Simulation summary

transition-state theory on HSE06-D3(BJ)//r2SCAN+rVV10 with a CCSD(T) cluster correction run on α-cristobalite SiO₂(101) surface with 4.9 single silanol groups/nm², reaction O-SiH2Me* + NH3 → O-SiHMe(NH2)* + H2 (co-reactant's ligand exchange; following O-H* + SiH3Me → O-SiH2Me* + H2; the grafted Si is bonded to one O of the surface), cell area 1.63 nm² (remark: r2SCAN+rVV10 missed its lab check on barriers; a higher saddle may lie on the way) finished: decadic logarithm of the unimolecular rate constant (s⁻¹) for reaction of the adsorbed complex at 300 °C = -2.5, decadic logarithm of the unimolecular rate constant (s⁻¹) for reaction of the adsorbed complex at 400 °C = -0.6
transition-state theory on rev-vdW-DF2//r2SCAN+rVV10 run on H-passivated Ge(100)-(2×1), each dimer atom bonded to one H, reaction Ge-H* + AlMe3 → Ge-Me* + AlHMe2 (ligand's swap with surface hydrogen), 1.28 nm² supercell (remark: not checked against measurements) finished: log k (base 10, s⁻¹) referenced to the adsorbed state, T = 300 °C = 3.7, log k (base 10, s⁻¹) referenced to the adsorbed state, T = 400 °C = 4.9